[PBEsol ΔSCF on r2SCAN+rVV10 geometries] HfO2(001) (monoclinic, hydroxylated, bridging OH at 7.6 nm⁻²), C atom (bonded to 3 H and C) of intact adsorbed EtSH, coverage 0.95 per nm² (remark: not checked against measurements): core-level C 1s binding-energy shift (relative to C bonded to 3 H and C in gaseous EtSH) = -0.56 eV
[HSE06 ΔSCF on r2SCAN+rVV10 geometries] unfunctionalized (0001) face of hexagonal La2O3, C atom (bonded to O and 2 C) of intact adsorbed hexafluoroacetylacetone (enol), coverage 0.83 per nm² (remark: not checked against measurements; a little less sure, as it converged slowly): core-level C 1s binding-energy shift (relative to C bonded to O and 2 C in gaseous Hhfac, 1.31, 1.36 and 1.52 Å from its heavy neighbours) = -2.68 eV
[r2SCAN ΔSCF on r2SCAN+rVV10 geometries] clean Ru(0001) surface, C atom (bonded to 3 H and Zn; one of 2 alike) of intact adsorbed ZnMe2, coverage 0.99 per nm² (remark: not checked against measurements; at best metastable, as a reacted form is lower): core-level C 1s binding-energy shift (relative to C bonded to 3 H and Zn in gaseous ZnMe2, after adding the adsorbate-free surface's work function) = -1.29 eV, initial-state part of the C 1s shift (relative to C bonded to 3 H and Zn in gaseous ZnMe2, after adding the adsorbate-free surface's work function) = 1.73 eV, final-state (screening) part of the C 1s shift (relative to C bonded to 3 H and Zn in gaseous ZnMe2, after adding the adsorbate-free surface's work function) = -3.02 eV
[r2SCAN ΔSCF on HSE06 geometries] SiO2 layer on the 4H-SiC(1-100) surface, C atom (bonded to 3 Si at 1.78 to 1.79 Å; 3.4 Å from the defect's centre; 1.2 Å into the 4H-SiC from the interface) at interstitial C (charge -1; spin moment 1 μB; 1.2 Å into the amorphous SiO2 from the interface) in a stack (remark: atoms' shifts narrowly missed their lab check; one small model of the interface; the mean of any spin-split line): core-level C 1s binding-energy shift (relative to the same atom without the defect) = -3.82 eV
[PBEsol ΔSCF on r2SCAN+rVV10 geometries] α-Al2O3 (0001) (hydroxylated, bridging OH: 15.3 nm⁻²), C atom (in C10H14IrO4; bonded to H and 2 C; C-C 1.40 to 1.42 Å) of the adsorbed product of the step O-H* + Ir(acac)3 → O-Ir(acac)2* + Hacac, coverage 0.73 per nm² (remark: not checked against measurements; the product may have lower forms): core-level C 1s binding-energy shift (relative to C bonded to H and 2 C in gaseous Ir(acac)3) = -1.62 eV
[RPBE ΔSCF on r2SCAN+rVV10 geometries] bare Cu(111), C atom (bonded to H and 2 C, and to Cu of the surface; one of 2 alike) of intact adsorbed tricarbonyl(1,3-cyclohexadiene)ruthenium, coverage 1.14 per nm² (remark: not checked against measurements; partly dissociated, with a bond stretched by over 18%; at best metastable, as a reacted form is lower): core-level C 1s binding-energy shift (relative to C bonded to H, 2 C and Ru in gaseous Ru(chd)(CO)3, a mean over 2 such atoms, after adding the adsorbate-free surface's work function) = -2.07 eV
[PBEsol ΔSCF on r2SCAN+rVV10 geometries] 2×1-reconstructed Si(100) slab with both atoms of every dimer singly F-terminated, C atom (in C6H18N3Sn; bonded to 3 H and N; one of 6 alike) of reacted Sn(NMe2)4 (split into C6H18FN3Sn (with F from the slab, with no bond to the surface) and C2H6N (on Si)), coverage 0.85 per nm² (remark: not checked against measurements; other products may be lower): core-level C 1s binding-energy shift (relative to C bonded to 3 H and N in gaseous Sn(NMe2)4) = 0.48 eV
[PBEsol ΔSCF on r2SCAN+rVV10 geometries] (101) face of alpha-cristobalite (SiO2) bearing 4.9 fluorine atoms per square nanometer, C atom (bonded to 3 H and C; one of 2 alike) of intact adsorbed AlMe2(OiPr), coverage 0.61 per nm² (remark: not checked against measurements): core-level C 1s binding-energy shift (relative to C bonded to 3 H and C in gaseous AlMe2(OiPr)) = 0.80 eV
[r2SCAN ΔSCF on r2SCAN+rVV10 geometries] hydroxylated monoclinic ZrO2(-111), with 4.5 bridging OH per nm², C atom (in C10H31N5Ta; bonded to 3 H and N; one of 10 alike) of reacted Ta(NMe2)5 (turned into C10H31N5Ta (with H from the slab, on O)), coverage 0.75 per nm² (remark: not checked against measurements; other products may be lower): core-level C 1s binding-energy shift (relative to C bonded to 3 H and N in gaseous Ta(NMe2)5) = -0.24 eV, initial-state part of the C 1s shift (relative to C bonded to 3 H and N in gaseous Ta(NMe2)5) = 0.54 eV, final-state (screening) part of the C 1s shift (relative to C bonded to 3 H and N in gaseous Ta(NMe2)5) = -0.78 eV
[r2SCAN ΔSCF] 4H-SiC (space group P63mc), Sc on Si's site next to interstitial H, 4H polytype, charge 0, on the Si site with 4 C at 1.88 to 1.89 Å, atom: C with 3 Si at 1.83 to 1.84 Å and 1 Sc at 2.11 Å, 2.1 Å from the defect (remark: such values missed their lab check): core-level C 1s binding-energy shift (relative to the same site in the perfect crystal) = -0.92 eV, core-level C 1s binding-energy shift (relative to the mean over C's sites in the perfect crystal) = -0.95 eV, initial-state part of the C 1s shift (relative to the same site in the perfect crystal) = -0.85 eV, final-state (screening) part of the C 1s shift (relative to the same site in the perfect crystal) = -0.07 eV
[r2SCAN ΔSCF on r2SCAN+rVV10 geometries] clean (100)-oriented TiN surface, C atom (in C6H14N; bonded to H, N and 2 C; one of 2 alike) of the adsorbed product of the step SiH3(NiPr2) → SiH3* + NiPr2*, coverage 0.86 per nm² (remark: not checked against measurements; the product may have lower forms; the hole is probably overscreened in this small cell): core-level C 1s binding-energy shift (relative to C bonded to H, N and 2 C in gaseous SiH3(NiPr2), after adding the adsorbate-free surface's work function) = -2.27 eV, final-state (screening) part of the C 1s shift (relative to C bonded to H, N and 2 C in gaseous SiH3(NiPr2), after adding the adsorbate-free surface's work function) = -1.79 eV
[r2SCAN ΔSCF on r2SCAN+rVV10 geometries] NH2/NH-terminated β-Si3N4(0001) with 6.0 NH2 nm⁻² and 6.0 NH nm⁻², C atom (in a molecule with no bond to the surface; bonded to 3 H and C; one of 6 alike) of intact adsorbed 2,2,6,6-tetramethyl-3,5-heptanedione (enol), coverage 0.67 per nm² (remark: not checked against measurements): core-level C 1s binding-energy shift (relative to C bonded to 3 H and C in gaseous Hthd, a mean over 6 such atoms) = -1.17 eV, initial-state part of the C 1s shift (relative to C bonded to 3 H and C in gaseous Hthd, a mean over 6 such atoms) = -0.22 eV, final-state (screening) part of the C 1s shift (relative to C bonded to 3 H and C in gaseous Hthd, a mean over 6 such atoms) = -0.95 eV
[PBEsol ΔSCF on r2SCAN+rVV10 geometries] bare zinc-blende ZnS(110), C atom (bonded to 3 H and C) of intact adsorbed EtSH, coverage 0.82 per nm² (remark: not checked against measurements): core-level C 1s binding-energy shift (relative to C bonded to 3 H and C in gaseous EtSH) = -0.38 eV
[r2SCAN ΔSCF on r2SCAN+rVV10 geometries] clean (100)-oriented MgO surface, C atom (bonded to 3 H and C; one of 2 alike) of intact adsorbed AlMe2(OiPr), coverage 0.71 per nm² (remark: not checked against measurements): core-level C 1s binding-energy shift (relative to C bonded to 3 H and C in gaseous AlMe2(OiPr)) = -0.99 eV, initial-state part of the C 1s shift (relative to C bonded to 3 H and C in gaseous AlMe2(OiPr)) = -0.07 eV, final-state (screening) part of the C 1s shift (relative to C bonded to 3 H and C in gaseous AlMe2(OiPr)) = -0.92 eV
[r2SCAN ΔSCF on r2SCAN+rVV10 geometries] bare β-Ga2O3(010), C atom (in C4H10Al; bonded to 2 H, C and Al, and to Ga of the surface) of reacted AlEt3 (split into C4H10Al (on Ga and O) and C2H5 (on Ga)), coverage 0.73 per nm² (remark: not checked against measurements; the surface is metastable, as it has a lower form; other products may be lower): core-level C 1s binding-energy shift (relative to C bonded to 2 H, C and Al in gaseous AlEt3) = 1.24 eV, initial-state part of the C 1s shift (relative to C bonded to 2 H, C and Al in gaseous AlEt3) = 2.63 eV, final-state (screening) part of the C 1s shift (relative to C bonded to 2 H, C and Al in gaseous AlEt3) = -1.39 eV
[HSE06 ΔSCF on r2SCAN+rVV10 geometries] fluorinated anatase TiO2(101) bearing F at 5.2 terminal and 5.2 bridging sites per nm², C atom (bonded to 3 H and C; C-C 1.48 Å) of intact adsorbed acetylacetone (enol), coverage 0.86 per nm² (remark: not checked against measurements; a bond of the surface opens): core-level C 1s binding-energy shift (relative to C bonded to 3 H and C in gaseous Hacac, 1.49 Å from its heavy neighbour) = 1.01 eV
[PBEsol ΔSCF on r2SCAN+rVV10 geometries] bare Co(0001), C atom (in C6H5S; bonded to H and 2 C, and to Co of the surface; C-C 1.43 to 1.44 Å, C-surface Co 2.04 Å; one of 2 alike) of reacted PhSH (split into C6H5S (on Co) and H (on Co)), coverage 1.19 per nm² (remark: not checked against measurements; other products may be lower): core-level C 1s binding-energy shift (relative to C bonded to H and 2 C in gaseous PhSH, C-C 1.39 Å, the higher in binding energy of 2 such, after adding the adsorbate-free surface's work function) = -0.95 eV
[CCSD(T) with a fixed core hole on r2SCAN+rVV10 geometries] gaseous pyrrolidine, C atom (bonded to 2 H, N and C; one of 2 alike), isolated molecule: core-level C 1s binding-energy shift (relative to C bonded to 4 H in gaseous CH4) = 0.32 eV
[HSE06 ΔSCF on r2SCAN+rVV10 geometries] hydroxylated (0001) surface of wurtzite ZnO with 5.6 bridging OH groups per nm², C atom (in C2H7InNO; bonded to 3 H and N; one of 2 alike) of the adsorbed product of the step O-In(NMe2)2* + H2O → O-In(NMe2)(OH)* + HNMe2 (earlier: In(NMe2)3 monomer binds at O-H and loses NMe2 as HNMe2), coverage 0.92 per nm² (remark: not checked against measurements; the slab has an unscreened polarization field; the product may have lower forms): core-level C 1s binding-energy shift (relative to C bonded to 3 H and N in gaseous In(NMe2)3) = -2.09 eV
[r2SCAN ΔSCF on r2SCAN+rVV10 geometries] bare Mo(110), C atom (bonded to 3 H and N; one of 3 alike) of intact adsorbed AlH3(NMe3), coverage 0.89 per nm² (remark: not checked against measurements; at best metastable, as a reacted form is lower; the hole is probably overscreened in this small cell; a charge-transfer final state, so the main line may lie higher): core-level C 1s binding-energy shift (relative to C bonded to 3 H and N in gaseous AlH3(NMe3), after adding the adsorbate-free surface's work function) = 0.06 eV, final-state (screening) part of the C 1s shift (relative to C bonded to 3 H and N in gaseous AlH3(NMe3), after adding the adsorbate-free surface's work function) = -1.51 eV
[RPBE ΔSCF on r2SCAN+rVV10 geometries] clean Ta(110) surface, C atom (in C5H5; bonded to H and 2 C, and to 2 Ta of the surface; one of 4 alike) of the adsorbed product of the step RuCp2 → Ru(C5H5)* + C5H5*, coverage 0.81 per nm² (remark: not checked against measurements; the product may have lower forms): core-level C 1s binding-energy shift (relative to C bonded to H, 2 C and Ru in gaseous RuCp2, after adding the adsorbate-free surface's work function) = -1.23 eV
[HSE06 ΔSCF on r2SCAN+rVV10 geometries] fluorinated bixbyite Y2O3(111), with 3.1 bridging F per nm², C atom (in CHO2; bonded to H and 2 O) of reacted HCOOH (split into CHO2 (on Y) and H (on O)), coverage 0.52 per nm² (remark: not checked against measurements; other products may be lower; less sure, as electrons probably drifted into a level that the hole pulls down): core-level C 1s binding-energy shift (relative to C bonded to H and 2 O in gaseous HCOOH) = -2.08 eV
[r2SCAN ΔSCF on r2SCAN+rVV10 geometries] bare GaN(10-10), C atom (bonded to 3 H and C; one of 3 alike) of intact adsorbed AlEt3, coverage 1.01 per nm² (remark: not checked against measurements; at best metastable, as a reacted form is lower): core-level C 1s binding-energy shift (relative to C bonded to 3 H and C in gaseous AlEt3) = -0.44 eV, initial-state part of the C 1s shift (relative to C bonded to 3 H and C in gaseous AlEt3) = 1.24 eV, final-state (screening) part of the C 1s shift (relative to C bonded to 3 H and C in gaseous AlEt3) = -1.68 eV
[r2SCAN ΔSCF on r2SCAN+rVV10 geometries] Si0.5Ge0.5(100)-(2×1), with one H on each dimer atom, C atom (in C9H17N2Zr; bonded to 3 H and N; one of 4 alike) of the adsorbed product of the step Si-H* + ZrCp(NMe2)3 → Si-Zr(C5H5)(NMe2)2* + HNMe2, coverage 0.82 per nm² (remark: not checked against measurements; one random arrangement of the alloy; the product may have lower forms): core-level C 1s binding-energy shift (relative to C bonded to 3 H and N in gaseous ZrCp(NMe2)3) = -0.36 eV, initial-state part of the C 1s shift (relative to C bonded to 3 H and N in gaseous ZrCp(NMe2)3) = 0.94 eV, final-state (screening) part of the C 1s shift (relative to C bonded to 3 H and N in gaseous ZrCp(NMe2)3) = -1.30 eV
[r2SCAN ΔSCF on r2SCAN+rVV10 geometries] a-InGaZnO4 functionalized with OH at 6.9 groups/nm², C atom (in C7H11NZr; bonded to 3 H and N; one of 2 alike) of the adsorbed product of the step O-H* + O-Zr(C5H5)(NMe2)2* → (O)2Zr(C5H5)(NMe2)* + HNMe2 (earlier: ZrCp(NMe2)3 binds at O-H and loses NMe2 as HNMe2), coverage 0.86 per nm² (remark: not checked against measurements; one small patch, and a learned potential made the glass; the surface is metastable, as it has a lower form; the product may have lower forms): core-level C 1s binding-energy shift (relative to C bonded to 3 H and N in gaseous ZrCp(NMe2)3) = 0.00 eV, initial-state part of the C 1s shift (relative to C bonded to 3 H and N in gaseous ZrCp(NMe2)3) = 0.91 eV, final-state (screening) part of the C 1s shift (relative to C bonded to 3 H and N in gaseous ZrCp(NMe2)3) = -0.91 eV
[r2SCAN ΔSCF on r2SCAN+rVV10 geometries] clean (10-10)-oriented AlN surface, C atom (in C3H9Si; bonded to 3 H and Si, and to Al of the surface) of the adsorbed product of the step SiMe3(NMe2) → SiMe3* + NMe2*, coverage 1.08 per nm² (remark: not checked against measurements; the product may have lower forms): core-level C 1s binding-energy shift (relative to C bonded to 3 H and Si in gaseous SiMe3(NMe2)) = 0.03 eV
[RPBE ΔSCF on r2SCAN+rVV10 geometries] clean (010)-oriented NiSi surface (Pnma convention, b shorter than a and c), C atom (bonded to 2 H and 2 C) of intact adsorbed CpH, coverage 0.89 per nm² (remark: not checked against measurements; the thin slab distorts; the surface is metastable, as it has a lower form): core-level C 1s binding-energy shift (relative to C bonded to 2 H and 2 C in gaseous CpH, after adding the adsorbate-free surface's work function) = -1.87 eV
[RPBE ΔSCF on r2SCAN+rVV10 geometries] clean CoSi2(111) surface with Si–Co–Si trilayer termination, C atom (in CH3In; bonded to 3 H and In) of reacted InMe3 (split into CH3In (on Co and Si), CH3 (on Co and Si) and CH3 (on Si)), coverage 0.91 per nm² (remark: not checked against measurements; other products may be lower): core-level C 1s binding-energy shift (relative to C bonded to 3 H and In in gaseous InMe3, after adding the adsorbate-free surface's work function) = -0.59 eV